Compound & Symmetry & System & Functional & Remark & Result \\
\hline
ZrPdGe & Pnma & r2SCAN structure, axes b < a < c & HSE06 & its Fermi surface is small, so slight doping could change this greatly & Sharvin conductance per unit area through the (001) plane 0.0306 ×10¹⁵ S/m²; Sharvin conductance per unit area through the (100) plane 0.0314 ×10¹⁵ S/m²; Sharvin conductance per unit area through the (010) plane 0.0471 ×10¹⁵ S/m²; Sharvin conductance per unit area through the (110) plane 0.0448 ×10¹⁵ S/m²; Sharvin conductance per unit area through the (101) plane 0.0309 ×10¹⁵ S/m²; Sharvin conductance per unit area through the (011) plane 0.0440 ×10¹⁵ S/m² \\
LuAgSn & P-62m & r2SCAN structure & LAK & - & Sharvin conductance per unit area through the (0001) plane 0.136 ×10¹⁵ S/m²; Sharvin conductance per unit area through the (10-10) plane 0.0840 ×10¹⁵ S/m²; Sharvin conductance per unit area through the (11-20) plane 0.0817 ×10¹⁵ S/m²; Sharvin conductance per unit area through the (10-11) plane 0.125 ×10¹⁵ S/m² \\
Pd5GaP & P4/mmm & r2SCAN structure & r2SCAN & the lattice has imaginary phonons at 295 K in one or more functionals & Sharvin conductance per unit area through the (001) plane 0.242 ×10¹⁵ S/m²; Sharvin conductance per unit area through the (100) plane 0.184 ×10¹⁵ S/m²; Sharvin conductance per unit area through the (110) plane 0.192 ×10¹⁵ S/m²; Sharvin conductance per unit area through the (101) plane 0.196 ×10¹⁵ S/m²; Sharvin conductance per unit area through the (111) plane 0.192 ×10¹⁵ S/m² \\
YAg2 & I4/mmm & r2SCAN structure & HSE06 & - & Sharvin conductance per unit area through the (001) plane 0.411 ×10¹⁵ S/m²; Sharvin conductance per unit area through the (100) plane 0.433 ×10¹⁵ S/m²; Sharvin conductance per unit area through the (110) plane 0.461 ×10¹⁵ S/m²; Sharvin conductance per unit area through the (101) plane 0.440 ×10¹⁵ S/m²; Sharvin conductance per unit area through the (111) plane 0.458 ×10¹⁵ S/m² \\
HfSn2 & P6222 & r2SCAN structure & r2SCAN & - & Sharvin conductance per unit area through the (0001) plane 0.410 ×10¹⁵ S/m²; Sharvin conductance per unit area through the (10-10) plane 0.482 ×10¹⁵ S/m²; Sharvin conductance per unit area through the (11-20) plane 0.484 ×10¹⁵ S/m²; Sharvin conductance per unit area through the (10-11) plane 0.464 ×10¹⁵ S/m² \\
LuCuSi & P63/mmc & r2SCAN structure & LAK & - & Sharvin conductance per unit area through the (0001) plane 0.192 ×10¹⁵ S/m²; Sharvin conductance per unit area through the (10-10) plane 0.315 ×10¹⁵ S/m²; Sharvin conductance per unit area through the (11-20) plane 0.322 ×10¹⁵ S/m²; Sharvin conductance per unit area through the (10-11) plane 0.302 ×10¹⁵ S/m² \\
1T-NiTe2 & P-3m1 & r2SCAN structure & LAK & without dispersion, so weakly bound layers or chains may lie too far apart & Sharvin conductance per unit area through the (0001) plane 0.493 ×10¹⁵ S/m²; Sharvin conductance per unit area through the (10-10) plane 0.471 ×10¹⁵ S/m²; Sharvin conductance per unit area through the (11-20) plane 0.483 ×10¹⁵ S/m²; Sharvin conductance per unit area through the (10-11) plane 0.468 ×10¹⁵ S/m² \\
dicopper antimonide & P4/nmm & r2SCAN structure & r2SCAN & - & Sharvin conductance per unit area through the (001) plane 0.564 ×10¹⁵ S/m²; Sharvin conductance per unit area through the (100) plane 0.690 ×10¹⁵ S/m²; Sharvin conductance per unit area through the (110) plane 0.677 ×10¹⁵ S/m²; Sharvin conductance per unit area through the (101) plane 0.647 ×10¹⁵ S/m²; Sharvin conductance per unit area through the (111) plane 0.652 ×10¹⁵ S/m² \\
HfRhSn & P-62c & r2SCAN structure & r2SCAN & - & Sharvin conductance per unit area through the (0001) plane 0.336 ×10¹⁵ S/m²; Sharvin conductance per unit area through the (10-10) plane 0.116 ×10¹⁵ S/m²; Sharvin conductance per unit area through the (11-20) plane 0.119 ×10¹⁵ S/m²; Sharvin conductance per unit area through the (10-11) plane 0.239 ×10¹⁵ S/m² \\
BaAlGe & P-6m2 & r2SCAN structure & r2SCAN + spin-orbit coupling & the lattice has imaginary phonons at 295 K in one or more functionals & Sharvin conductance per unit area through the (0001) plane 0.211 ×10¹⁵ S/m²; Sharvin conductance per unit area through the (10-10) plane 0.381 ×10¹⁵ S/m²; Sharvin conductance per unit area through the (11-20) plane 0.377 ×10¹⁵ S/m²; Sharvin conductance per unit area through the (10-11) plane 0.338 ×10¹⁵ S/m² \\
Cs5Cd2Tl11 & Amm2 & r2SCAN structure, axes a < c < b & r2SCAN + spin-orbit coupling & - & Sharvin conductance per unit area through the (111) plane 0.0975 ×10¹⁵ S/m² \\
TaPt2 & Cmcm & r2SCAN structure, axes c < b < a & LAK & - & Sharvin conductance per unit area through the (001) plane 0.535 ×10¹⁵ S/m²; Sharvin conductance per unit area through the (100) plane 0.397 ×10¹⁵ S/m²; Sharvin conductance per unit area through the (010) plane 0.475 ×10¹⁵ S/m²; Sharvin conductance per unit area through the (110) plane 0.472 ×10¹⁵ S/m²; Sharvin conductance per unit area through the (101) plane 0.511 ×10¹⁵ S/m²; Sharvin conductance per unit area through the (011) plane 0.471 ×10¹⁵ S/m² \\
ScSn2 & I41/amd & r2SCAN structure & r2SCAN & - & Sharvin conductance per unit area through the (001) plane 0.286 ×10¹⁵ S/m²; Sharvin conductance per unit area through the (100) plane 0.525 ×10¹⁵ S/m²; Sharvin conductance per unit area through the (110) plane 0.505 ×10¹⁵ S/m²; Sharvin conductance per unit area through the (101) plane 0.522 ×10¹⁵ S/m²; Sharvin conductance per unit area through the (111) plane 0.504 ×10¹⁵ S/m² \\
ZrCu2Zn & Fm-3m & r2SCAN structure & r2SCAN + spin-orbit coupling & - & Sharvin conductance per unit area through the (001) plane 0.474 ×10¹⁵ S/m²; Sharvin conductance per unit area through the (110) plane 0.497 ×10¹⁵ S/m²; Sharvin conductance per unit area through the (111) plane 0.513 ×10¹⁵ S/m² \\
Li2IrIn & F-43m & - & TASK & not checked against measurements & Sharvin conductance per unit area through the (001) plane 0.647 ×10¹⁵ S/m²; Sharvin conductance per unit area through the (110) plane 0.624 ×10¹⁵ S/m²; Sharvin conductance per unit area through the (111) plane 0.621 ×10¹⁵ S/m²; mean ballistic G/A, averaged over all planes 0.633 ×10¹⁵ S/m² \\
Ca3Ni4Ga4 & I-43m & r2SCAN structure & r2SCAN & - & Sharvin conductance per unit area through the (001) plane 0.303 ×10¹⁵ S/m²; Sharvin conductance per unit area through the (110) plane 0.326 ×10¹⁵ S/m²; Sharvin conductance per unit area through the (111) plane 0.340 ×10¹⁵ S/m² \\
TaBe12 & I4/mmm & r2SCAN structure & r2SCAN + spin-orbit coupling & - & Sharvin conductance per unit area through the (001) plane 0.581 ×10¹⁵ S/m²; Sharvin conductance per unit area through the (100) plane 0.387 ×10¹⁵ S/m²; Sharvin conductance per unit area through the (110) plane 0.408 ×10¹⁵ S/m²; Sharvin conductance per unit area through the (101) plane 0.540 ×10¹⁵ S/m²; Sharvin conductance per unit area through the (111) plane 0.514 ×10¹⁵ S/m² \\
ZrPtSi & Pnma & r2SCAN structure, axes b < a < c & PBEsol & - & Sharvin conductance per unit area through the (111) plane 0.0680 ×10¹⁵ S/m² \\
Cu3Au-type TaIr3 & - & r2SCAN structure & LAK & - & Sharvin conductance per unit area through the (001) plane 0.529 ×10¹⁵ S/m²; Sharvin conductance per unit area through the (110) plane 0.502 ×10¹⁵ S/m²; Sharvin conductance per unit area through the (111) plane 0.512 ×10¹⁵ S/m² \\
SnMo6Se8 & R-3 & r2SCAN structure & r2SCAN + spin-orbit coupling & - & Sharvin conductance per unit area through the (0001) plane 0.131 ×10¹⁵ S/m²; Sharvin conductance per unit area through the (10-10) plane 0.104 ×10¹⁵ S/m²; Sharvin conductance per unit area through the (11-20) plane 0.103 ×10¹⁵ S/m²; Sharvin conductance per unit area through the (10-11) plane 0.116 ×10¹⁵ S/m² \\
LuNiGe3 & Cmmm & r2SCAN structure, axes c < a < b & r2SCAN & - & Sharvin conductance per unit area through the (001) plane 0.430 ×10¹⁵ S/m²; Sharvin conductance per unit area through the (100) plane 0.462 ×10¹⁵ S/m²; Sharvin conductance per unit area through the (010) plane 0.201 ×10¹⁵ S/m²; Sharvin conductance per unit area through the (110) plane 0.455 ×10¹⁵ S/m²; Sharvin conductance per unit area through the (101) plane 0.413 ×10¹⁵ S/m²; Sharvin conductance per unit area through the (011) plane 0.425 ×10¹⁵ S/m² \\
Li4La3Ge4 & Immm & r2SCAN structure, axes a < b < c & r2SCAN & - & Sharvin conductance per unit area through the (001) plane 0.174 ×10¹⁵ S/m²; Sharvin conductance per unit area through the (100) plane 0.267 ×10¹⁵ S/m²; Sharvin conductance per unit area through the (010) plane 0.135 ×10¹⁵ S/m²; Sharvin conductance per unit area through the (110) plane 0.246 ×10¹⁵ S/m²; Sharvin conductance per unit area through the (101) plane 0.265 ×10¹⁵ S/m²; Sharvin conductance per unit area through the (011) plane 0.162 ×10¹⁵ S/m² \\
CaAu2 & Imma & r2SCAN structure, axes a < b < c & HSE06 & - & Sharvin conductance per unit area through the (001) plane 0.497 ×10¹⁵ S/m²; Sharvin conductance per unit area through the (100) plane 0.543 ×10¹⁵ S/m²; Sharvin conductance per unit area through the (010) plane 0.392 ×10¹⁵ S/m²; Sharvin conductance per unit area through the (110) plane 0.535 ×10¹⁵ S/m²; Sharvin conductance per unit area through the (101) plane 0.539 ×10¹⁵ S/m²; Sharvin conductance per unit area through the (011) plane 0.446 ×10¹⁵ S/m² \\
YCuIn & P-62m & r2SCAN structure & r2SCAN & - & Sharvin conductance per unit area through the (0001) plane 0.575 ×10¹⁵ S/m²; Sharvin conductance per unit area through the (10-10) plane 0.235 ×10¹⁵ S/m²; Sharvin conductance per unit area through the (11-20) plane 0.234 ×10¹⁵ S/m²; Sharvin conductance per unit area through the (10-11) plane 0.523 ×10¹⁵ S/m² \\
LuPt2Si2 & I4/mmm & r2SCAN structure & LAK & - & Sharvin conductance per unit area through the (001) plane 0.717 ×10¹⁵ S/m²; Sharvin conductance per unit area through the (100) plane 0.618 ×10¹⁵ S/m²; Sharvin conductance per unit area through the (110) plane 0.603 ×10¹⁵ S/m²; Sharvin conductance per unit area through the (101) plane 0.648 ×10¹⁵ S/m²; Sharvin conductance per unit area through the (111) plane 0.623 ×10¹⁵ S/m² \\
Al3Ni & Pnma & - & r2SCAN + spin-orbit coupling & not checked against measurements & Sharvin conductance per unit area through the (111) plane 0.485 ×10¹⁵ S/m²; mean ballistic G/A, averaged over all planes 0.491 ×10¹⁵ S/m² \\
LuAu3Al7 & R-3c & r2SCAN structure & r2SCAN + spin-orbit coupling & - & Sharvin conductance per unit area through the (0001) plane 0.163 ×10¹⁵ S/m²; Sharvin conductance per unit area through the (10-10) plane 0.291 ×10¹⁵ S/m²; Sharvin conductance per unit area through the (11-20) plane 0.283 ×10¹⁵ S/m²; Sharvin conductance per unit area through the (10-11) plane 0.275 ×10¹⁵ S/m² \\
Mg3TiNi2 & Fd-3m & r2SCAN structure & HSE06 & - & Sharvin conductance per unit area through the (001) plane 0.318 ×10¹⁵ S/m²; Sharvin conductance per unit area through the (110) plane 0.323 ×10¹⁵ S/m²; Sharvin conductance per unit area through the (111) plane 0.333 ×10¹⁵ S/m² \\
Pd5TlP & P4/mmm & r2SCAN structure & r2SCAN & - & Sharvin conductance per unit area through the (001) plane 0.284 ×10¹⁵ S/m²; Sharvin conductance per unit area through the (100) plane 0.194 ×10¹⁵ S/m²; Sharvin conductance per unit area through the (110) plane 0.210 ×10¹⁵ S/m²; Sharvin conductance per unit area through the (101) plane 0.220 ×10¹⁵ S/m²; Sharvin conductance per unit area through the (111) plane 0.220 ×10¹⁵ S/m² \\
ScOs3B4 & Cmcm & r2SCAN structure, axes a < c < b & r2SCAN + spin-orbit coupling & - & Sharvin conductance per unit area through the (111) plane 0.318 ×10¹⁵ S/m² \\
Sc3Cu4Si4 & Immm & r2SCAN structure, axes a < b < c & HSE06 & - & Sharvin conductance per unit area through the (111) plane 0.305 ×10¹⁵ S/m² \\
Ti2GeC MAX phase & P63/mmc & r2SCAN structure & r2SCAN + spin-orbit coupling & - & Sharvin conductance per unit area through the (0001) plane 0.458 ×10¹⁵ S/m²; Sharvin conductance per unit area through the (10-10) plane 0.609 ×10¹⁵ S/m²; Sharvin conductance per unit area through the (11-20) plane 0.613 ×10¹⁵ S/m²; Sharvin conductance per unit area through the (10-11) plane 0.616 ×10¹⁵ S/m² \\